{"formula": "amorphous In-Ga-Zn oxide (In:Ga:Zn = 1:2:1)", "case": "O atom (bonded to 1 In and 2 Ga; 3.08 Å from the defect) at an O vacancy holding one H (charge -1; as H on metal; the missing O was bonded to 1 In, 1 Ga and 1 Zn; nearest metals Ga at 1.6 Å, Zn at 1.7 Å, In at 2.5 Å, Zn at 3.2 Å and Ga at 3.2 Å)", "xc": "r2SCAN", "remark": "such values missed their lab check; a learned potential made the glass; metals trap two of the electrons, and in HSE06 such forms are almost never as stable as charge +1", "¹⁷O quadrupolar coupling constant C_Q [MHz]": 5.87, "asymmetry parameter η of the electric field gradient tensor": 0.50}
{"formula": "gallium zinc oxide (amorphous, 2 Ga per 1 Zn)", "case": "O atom (bonded to 2 Ga and 1 Zn; 3.86 Å from the defect) at an O vacancy holding two H (charge 0; as two H on metals; the missing O was bonded to 3 Ga; nearest metals Ga at 1.8 Å, Ga at 2.1 Å, Ga at 2.2 Å, Zn at 3.4 Å and Ga at 3.5 Å)", "xc": "LAK on r2SCAN geometries", "remark": "such values missed their lab check; a learned potential made the glass", "¹⁷O quadrupolar coupling constant C_Q [MHz]": 4.77}
{"formula": "amorphous 3:2:1 indium-gallium-zinc oxide", "case": "O atom (bonded to 3 In and 1 Ga; 3.18 Å from the defect) at an O vacancy (charge 0; the missing O was bonded to 1 In, 1 Ga and 2 Zn; nearest metals In at 1.7 Å, Zn at 1.9 Å, Zn at 2.2 Å, Ga at 2.6 Å and In at 3.6 Å)", "xc": "r2SCAN", "remark": "such values missed their lab check; a learned potential made the glass; includes a lasting rearrangement of the glass", "¹⁷O quadrupolar coupling constant C_Q [MHz]": 3.01, "asymmetry parameter η of the electric field gradient tensor": 0.65}
{"formula": "amorphous Ga-Zn oxide (Ga:Zn = 5:1)", "case": "O atom (bonded to 2 Ga and 1 Zn; 2.85 Å from the defect) at an O vacancy (charge +2; the missing O was bonded to 3 Ga; nearest metals Ga at 2.1 Å, Ga at 2.6 Å, Ga at 2.7 Å, Ga at 2.9 Å and Ga at 3.8 Å)", "xc": "HSE06 on r2SCAN geometries", "remark": "such values missed their lab check; a learned potential made the glass; includes a lasting rearrangement of the glass", "¹⁷O quadrupolar coupling constant C_Q [MHz]": -6.12}
{"formula": "indium zinc oxide (amorphous, 1 In per 2 Zn)", "case": "O atom (bonded to 2 In and 2 Zn; 2.45 Å from the defect) at an O vacancy with one H 2.9 Å away (charge -1; as H on metal; the missing O was bonded to 1 In and 3 Zn; the metals nearest to the vacant site are Zn at 1.5 Å, Zn at 1.6 Å, Zn at 1.9 Å, In at 2.7 Å and In at 2.9 Å)", "xc": "r2SCAN", "remark": "such values missed their lab check; a learned potential made the glass; metals trap two of the electrons, and in HSE06 such forms are almost never as stable as charge +1", "¹⁷O quadrupolar coupling constant C_Q [MHz]": 2.80, "asymmetry parameter η of the electric field gradient tensor": 0.71}
{"formula": "amorphous In-Ga-Zn oxide (In:Ga:Zn = 3:1:1)", "case": "O atom (bonded to 1 In and 2 Ga; 3.13 Å from the defect) at an O vacancy holding two H (charge +2; as one H on metal and a hydroxyl; the missing O was bonded to 1 In and 2 Ga; nearest metals Ga at 1.9 Å, Ga at 2.2 Å, In at 2.8 Å, In at 3.4 Å and In at 3.5 Å)", "xc": "r2SCAN", "remark": "such values missed their lab check; a learned potential made the glass", "¹⁷O quadrupolar coupling constant C_Q [MHz]": 5.60, "asymmetry parameter η of the electric field gradient tensor": 0.50}
{"formula": "gallium zinc oxide (amorphous, 1 Ga per 2 Zn)", "case": "O atom (bonded to 1 Ga and 2 Zn; 2.72 Å from the defect) at an O vacancy (charge 0; the missing O was bonded to 3 Ga and 1 Zn; nearest metals Ga at 1.6 Å, Ga at 1.7 Å, Ga at 2.1 Å, Zn at 2.4 Å and Ga at 3.1 Å)", "xc": "HSE06 on r2SCAN geometries", "remark": "such values missed their lab check; a learned potential made the glass", "¹⁷O quadrupolar coupling constant C_Q [MHz]": 4.27}
{"formula": "indium zinc oxide (amorphous, 2 In per 1 Zn)", "case": "O atom (bonded to 2 In and 2 Zn; 3.79 Å from the defect) at an O vacancy (charge 0; the missing O was bonded to 3 In and 1 Zn; nearest metals Zn at 1.8 Å, In at 1.8 Å, In at 2.5 Å, In at 2.7 Å and Zn at 3.8 Å)", "xc": "LAK on r2SCAN geometries", "remark": "such values missed their lab check; a learned potential made the glass", "¹⁷O quadrupolar coupling constant C_Q [MHz]": -3.13}
{"formula": "a-In2O3", "case": "O atom (bonded to 4 In; 2.74 Å from the defect) at an O vacancy (charge 0; the missing O was bonded to 4 In; nearest metals In at 1.9 Å, In at 2.0 Å, In at 2.4 Å, In at 2.5 Å and In at 3.6 Å)", "xc": "LAK on r2SCAN geometries", "remark": "such values missed their lab check; a learned potential made the glass; it may ionize in a larger cell; the sign means little, as η is near 1", "¹⁷O quadrupolar coupling constant C_Q [MHz]": -1.75}
{"formula": "indium gallium oxide (amorphous, 2 In per 1 Ga)", "case": "O atom (bonded to 3 In and 1 Ga; 2.51 Å from the defect) at interstitial H (charge -1; as a hydroxyl; nearest metals In at 2.4 Å, In at 2.5 Å, In at 2.5 Å, In at 2.6 Å and Ga at 3.0 Å)", "xc": "r2SCAN", "remark": "such values missed their lab check; a learned potential made the glass; metals trap two of the electrons, and in HSE06 such forms are almost never as stable as charge +1; includes a lasting rearrangement of the glass", "¹⁷O quadrupolar coupling constant C_Q [MHz]": -2.72, "asymmetry parameter η of the electric field gradient tensor": 0.36}
{"formula": "gallium zinc oxide (amorphous, 1 Ga per 5 Zn)", "case": "O atom (bonded to 4 Zn; 3.19 Å from the defect) at an O vacancy holding one H (charge +1; as H on metal; the missing O was bonded to 4 Zn; nearest metals Zn at 1.6 Å, Zn at 2.0 Å, Zn at 2.1 Å, Zn at 2.9 Å and Zn at 3.5 Å)", "xc": "r2SCAN", "remark": "such values missed their lab check; a learned potential made the glass", "¹⁷O quadrupolar coupling constant C_Q [MHz]": -1.81, "asymmetry parameter η of the electric field gradient tensor": 0.68}
{"formula": "indium zinc oxide (amorphous, 5 In per 1 Zn)", "case": "O atom (bonded to 3 In; 2.11 Å from the defect) at interstitial H (charge +1; as a hydroxyl; nearest metals In at 2.5 Å, In at 2.6 Å, In at 2.7 Å, In at 2.8 Å and In at 3.2 Å)", "xc": "r2SCAN", "remark": "such values missed their lab check; a learned potential made the glass; the sign means little, as η is near 1", "¹⁷O quadrupolar coupling constant C_Q [MHz]": 2.64, "asymmetry parameter η of the electric field gradient tensor": 0.91}
{"formula": "amorphous 2:1:3 indium-gallium-zinc oxide", "case": "O atom (bonded to 1 In and 4 Zn; 3.89 Å from the defect) at an O vacancy (charge 0; the missing O was bonded to 2 In and 2 Zn; nearest metals Zn at 1.4 Å, In at 1.8 Å, Zn at 1.9 Å, In at 2.5 Å and In at 3.5 Å)", "xc": "r2SCAN", "remark": "such values missed their lab check; a learned potential made the glass", "¹⁷O quadrupolar coupling constant C_Q [MHz]": 1.73, "asymmetry parameter η of the electric field gradient tensor": 0.85}
{"formula": "amorphous 4:1:1 indium-gallium-zinc oxide", "case": "O atom (bonded to 2 In and 1 Ga; 1.74 Å from the defect) at interstitial H (charge +1; as a hydroxyl; nearest metals Ga at 2.7 Å, Ga at 2.7 Å, In at 2.8 Å, In at 2.8 Å and In at 3.0 Å)", "xc": "HSE06 on r2SCAN geometries", "remark": "such values missed their lab check; a learned potential made the glass", "¹⁷O quadrupolar coupling constant C_Q [MHz]": 3.99}
{"formula": "gallium zinc oxide (amorphous, 1 Ga per 1 Zn)", "case": "O atom (bonded to 1 Ga and 2 Zn at 1.86 to 1.93 Å), defect-free, melt-quenched sample 4", "xc": "r2SCAN with semicore states", "remark": "such values missed their lab check; a learned potential made the glass", "¹⁷O quadrupolar coupling constant C_Q [MHz]": 4.80}
{"formula": "amorphous In-Zn oxide (In:Zn = 1:3)", "case": "O atom (bonded to 1 In and 3 Zn at 1.91 to 2.22 Å), defect-free, quenched sample 6", "xc": "LAK on r2SCAN geometries", "remark": "such values missed their lab check; a learned potential made the glass", "¹⁷O quadrupolar coupling constant C_Q [MHz]": -2.51}